r2SCAN+rVV10 run on (Y, P) co-doped monoclinic HfO2 (P21/c) with 3.12% Y and 3.12% P on the cation sites, stress-free, Hf30YPO64 SQS supercell, one configuration finished: average Born effective charge of Y = 3.91 e, average Born effective charge of Hf = 5.10 e, average Born effective charge of P = 3.90 e, average Born effective charge of O = -2.51 e